Calculations on PtLiK3O4 in C2/c with r²SCAN yield a number of 3p electrons per potassium atom in filled states of 5.9, a K 3p-band center vs. VBM (occupied states) of -13.36 eV, a number of 5d electrons per platinum atom in filled states of 7.7, a Pt 5d-band center vs. VBM (occupied states) of -4.24 eV, a number of 2p electrons per oxygen atom in filled states of 5.1 and an O 2p-band center vs. VBM (occupied states) of -2.69 eV.

With r²SCAN, we obtain for NaInP2O7 in P21/c a number of 5s electrons per indium atom in filled states of 0.5, an In 5s-band center vs. VBM (occupied states) of -6.34 eV, a number of 5p electrons per indium atom in filled states of 0.7, an In 5p-band center vs. VBM (occupied states) of -4.65 eV, a number of 3p electrons per phosphorus atom in filled states of 1.1 and a P 3p-band center vs. VBM (occupied states) of -5.06 eV.

With r2SCAN+rVV10, we obtain for Mn2LaBaSe5 in P4/mmm a number of 5p electrons per barium atom in filled states of 6.0, a centroid of the occupied Ba 5p PDOS (E_F = 0) of -13.50 eV, a number of 5d electrons per lanthanum atom in filled states of 1.8, a number of 4f electrons per lanthanum atom in filled states of 0.2, a centroid of the occupied La 4f PDOS (E_F = 0) of -1.27 eV and a number of 3d electrons per manganese atom in filled states of 5.3.

With r2SCAN+rVV10, we obtain for SnGa4Se7 in Pc a number of 4p electrons per selenium atom in filled states of 4.4 and a Se 4p-band center vs. VBM (occupied states) of -2.34 eV.

Calculations on Pd3RhBa2As4 in P-4m2 with r²SCAN yield a number of 5p electrons per barium atom in filled states of 6.0, a centroid of the occupied Ba 5p PDOS (E_F = 0) of -13.31 eV, a number of 4d electrons per rhodium atom in filled states of 8.5, a centroid of the occupied Rh 4d PDOS (E_F = 0) of -2.32 eV, a number of 4d electrons per palladium atom in filled states of 9.3 and a centroid of the occupied Pd 4d PDOS (E_F = 0) of -3.36 eV.

With r²SCAN, we obtain for Mg2Pd4Au3 in C2/m a number of 4d electrons per palladium atom in filled states of 9.5, a centroid of the occupied Pd 4d PDOS (E_F = 0) of -2.47 eV, a number of 5d electrons per gold atom in filled states of 9.8 and a centroid of the occupied Au 5d PDOS (E_F = 0) of -4.52 eV.

With r²SCAN, we obtain for Sc6GaS5 in C2/m a number of 3p electrons per sulfur atom in filled states of 4.8 and a centroid of the occupied S 3p PDOS (E_F = 0) of -5.40 eV.

Calculations on CaKAt3 in Cmcm with r2SCAN+rVV10 yield a number of 3p electrons per potassium atom in filled states of 6.0, a K 3p-band center vs. VBM (occupied states) of -13.17 eV, a number of 6p electrons per astatine atom in filled states of 5.7 and an At 6p-band center vs. VBM (occupied states) of -1.25 eV.

With r²SCAN, we obtain for LaY3Ru in Cm a number of 4d electrons per ruthenium atom in filled states of 7.5 and a centroid of the occupied Ru 4d PDOS (E_F = 0) of -2.03 eV.

With r²SCAN, we obtain for CsGaH4 in P42/nmc a number of 5p electrons per cesium atom in filled states of 6.0, a Cs 5p-band center vs. VBM (occupied states) of -6.33 eV, a number of 4s electrons per gallium atom in filled states of 0.9, a Ga 4s-band center vs. VBM (occupied states) of -4.98 eV, a number of 4p electrons per gallium atom in filled states of 2.2 and a Ga 4p-band center vs. VBM (occupied states) of -0.49 eV.

With r²SCAN, we obtain for Ni2CaSb2 in P4/nmm a number of 3d electrons per nickel atom in filled states of 9.0, a centroid of the occupied Ni 3d PDOS (E_F = 0) of -1.88 eV, a number of 5s electrons per antimony atom in filled states of 1.7, a centroid of the occupied Sb 5s PDOS (E_F = 0) of -9.99 eV, a number of 5p electrons per antimony atom in filled states of 3.9 and a centroid of the occupied Sb 5p PDOS (E_F = 0) of -3.73 eV.

With r2SCAN+rVV10, we obtain for SnAgLaSe3 in Pnma a number of 4d electrons per silver atom in filled states of 9.8, an Ag 4d-band center vs. VBM (occupied states) of -4.18 eV, a number of 5d electrons per lanthanum atom in filled states of 1.8, a number of 4f electrons per lanthanum atom in filled states of 0.2, a La 4f-band center vs. VBM (occupied states) of -1.52 eV and a number of 5s electrons per tin atom in filled states of 1.9.

With r²SCAN, we obtain for Y2B5 in P21/c a number of 4d electrons per yttrium atom in filled states of 1.9, a centroid of the occupied Y 4d PDOS (E_F = 0) of -2.92 eV, a number of 2p electrons per boron atom in filled states of 2.5 and a centroid of the occupied B 2p PDOS (E_F = 0) of -4.66 eV.

Calculations on Ni3PtO2(BO3)2 in C2/m with r2SCAN+U yield a number of 3d electrons per nickel atom in filled states of 8.2, a Ni 3d-band center vs. VBM (occupied states) of -2.57 eV, a number of 5d electrons per platinum atom in filled states of 7.7, a Pt 5d-band center vs. VBM (occupied states) of -3.63 eV, a number of 2p electrons per boron atom in filled states of 1.0 and a B 2p-band center vs. VBM (occupied states) of -5.07 eV.

With r²SCAN, we obtain for Al5Cu5La2 in Pmmm a number of 3p electrons per aluminum atom in filled states of 2.5 and a centroid of the occupied Al 3p PDOS (E_F = 0) of -3.18 eV.

Calculations on BaGaAl in Cm with r²SCAN yield a number of 5p electrons per barium atom in filled states of 5.9, a centroid of the occupied Ba 5p PDOS (E_F = 0) of -13.96 eV, a number of 4s electrons per gallium atom in filled states of 1.2, a centroid of the occupied Ga 4s PDOS (E_F = 0) of -6.20 eV, a number of 4p electrons per gallium atom in filled states of 2.6 and a centroid of the occupied Ga 4p PDOS (E_F = 0) of -2.32 eV.

With r²SCAN, we obtain for Ag2SrP4O12 in P4/nbm a number of 4d electrons per silver atom in filled states of 9.9, an Ag 4d-band center vs. VBM (occupied states) of -1.36 eV, a number of 3p electrons per phosphorus atom in filled states of 1.1, a P 3p-band center vs. VBM (occupied states) of -6.93 eV, a number of 2p electrons per oxygen atom in filled states of 4.9 and an O 2p-band center vs. VBM (occupied states) of -4.34 eV.

With r2SCAN+rVV10, we obtain for Ag3TeS4 in I-42m a number of 4d electrons per silver atom in filled states of 9.8, a centroid of the occupied Ag 4d PDOS (E_F = 0) of -3.73 eV, a number of 5s electrons per tellurium atom in filled states of 1.8, a centroid of the occupied Te 5s PDOS (E_F = 0) of -12.61 eV, a number of 5p electrons per tellurium atom in filled states of 3.1 and a number of 3p electrons per sulfur atom in filled states of 4.7.

With r²SCAN, we obtain for Co2MoWP4 in P-6m2 a number of 5d electrons per tungsten atom in filled states of 5.2, a centroid of the occupied W 5d PDOS (E_F = 0) of -3.60 eV, a number of 4d electrons per molybdenum atom in filled states of 5.5, a centroid of the occupied Mo 4d PDOS (E_F = 0) of -3.30 eV, a number of 3d electrons per cobalt atom in filled states of 8.0 and a centroid of the occupied Co 3d PDOS (E_F = 0) of -2.32 eV.

With r2SCAN+rVV10, we obtain for PrKTe4 in P4/nbm a number of 3p electrons per potassium atom in filled states of 6.0, a K 3p-band center vs. VBM (occupied states) of -14.55 eV, a number of 5d electrons per praseodymium atom in filled states of 2.0, a number of 5s electrons per tellurium atom in filled states of 1.8, a Te 5s-band center vs. VBM (occupied states) of -11.30 eV and a number of 5p electrons per tellurium atom in filled states of 4.4.

With r2SCAN+U, we obtain for Pu3LiK4O8 in C2/m a number of 3p electrons per potassium atom in filled states of 5.9, a centroid of the occupied K 3p PDOS (E_F = 0) of -15.02 eV, a number of 6d electrons per plutonium atom in filled states of 1.4, a centroid of the occupied Pu 6d PDOS (E_F = 0) of -4.60 eV, a number of 5f electrons per plutonium atom in filled states of 4.9 and a centroid of the occupied Pu 5f PDOS (E_F = 0) of -2.18 eV.

With r²SCAN, we obtain for InPd4Fe in C2/m a number of 5p electrons per indium atom in filled states of 2.2 and a centroid of the occupied In 5p PDOS (E_F = 0) of -3.66 eV.

Calculations on GaNa3Br4 in Cmmm with r2SCAN+rVV10 yield a number of 4s electrons per gallium atom in filled states of 1.9, a Ga 4s-band center vs. VBM (occupied states) of -2.91 eV, a number of 4p electrons per gallium atom in filled states of 1.0, a number of 4p electrons per bromine atom in filled states of 5.6 and a Br 4p-band center vs. VBM (occupied states) of -2.34 eV.

Calculations on FeCa3N3 in P63/m with r²SCAN yield a number of 3d electrons per iron atom in filled states of 6.3, a centroid of the occupied Fe 3d PDOS (E_F = 0) of -3.85 eV, a number of 2p electrons per nitrogen atom in filled states of 4.5 and a centroid of the occupied N 2p PDOS (E_F = 0) of -3.52 eV.

Calculations on In4ZnCa5 in P4/mmm with r²SCAN yield a number of 3d electrons per zinc atom in filled states of 10, a centroid of the occupied Zn 3d PDOS (E_F = 0) of -7.05 eV, a number of 5s electrons per indium atom in filled states of 1.6, a centroid of the occupied In 5s PDOS (E_F = 0) of -5.31 eV, a number of 5p electrons per indium atom in filled states of 2.8 and a centroid of the occupied In 5p PDOS (E_F = 0) of -1.59 eV.

Calculations on C17H15NS in P21 with r2SCAN+rVV10 yield a number of 2p electrons per carbon atom in filled states of 2.8, a C 2p-band center vs. VBM (occupied states) of -4.94 eV, a number of 1s electrons per hydrogen atom in filled states of 0.7, a H 1s-band center vs. VBM (occupied states) of -5.64 eV, a number of 2p electrons per nitrogen atom in filled states of 3.5 and a N 2p-band center vs. VBM (occupied states) of -3.69 eV.

Calculations on RhTi6Sb2 in P-62m with r²SCAN yield a number of 5p electrons per antimony atom in filled states of 3.8 and a centroid of the occupied Sb 5p PDOS (E_F = 0) of -3.90 eV.

With r²SCAN, we obtain for K2Ca4USi4O16 in P-1 a number of 3p electrons per potassium atom in filled states of 6.0, a K 3p-band center vs. VBM (occupied states) of -12.11 eV, a number of 6d electrons per uranium atom in filled states of 1.7, a U 6d-band center vs. VBM (occupied states) of -3.45 eV, a number of 5f electrons per uranium atom in filled states of 2.5 and a U 5f-band center vs. VBM (occupied states) of -1.96 eV.

Calculations on Ir12Y2Si7 in P-3 with r²SCAN yield a number of 4d electrons per yttrium atom in filled states of 2.1, a centroid of the occupied Y 4d PDOS (E_F = 0) of -3.08 eV, a number of 5d electrons per iridium atom in filled states of 8.1, a centroid of the occupied Ir 5d PDOS (E_F = 0) of -3.31 eV, a number of 3p electrons per silicon atom in filled states of 2.8 and a centroid of the occupied Si 3p PDOS (E_F = 0) of -4.80 eV.

Calculations on PuK3Rb2O6 in C2/m with r2SCAN+U yield a number of 4p electrons per rubidium atom in filled states of 5.9, a Rb 4p-band center vs. VBM (occupied states) of -9.43 eV, a number of 3p electrons per potassium atom in filled states of 6.0, a K 3p-band center vs. VBM (occupied states) of -12.49 eV, a number of 6d electrons per plutonium atom in filled states of 1.7 and a Pu 6d-band center vs. VBM (occupied states) of -2.43 eV.

With r2SCAN+rVV10, we obtain for TaAuTl2S4 in Fddd a number of 6s electrons per thallium atom in filled states of 1.9, a Tl 6s-band center vs. VBM (occupied states) of -4.27 eV, a number of 6p electrons per thallium atom in filled states of 0.9, a number of 5d electrons per gold atom in filled states of 9.5, an Au 5d-band center vs. VBM (occupied states) of -3.54 eV and a number of 5d electrons per tantalum atom in filled states of 3.8.

With r2SCAN+rVV10, we obtain for SnTl2I4 in Cmmm a number of 5p electrons per iodine atom in filled states of 5.2 and an I 5p-band center vs. VBM (occupied states) of -2.01 eV.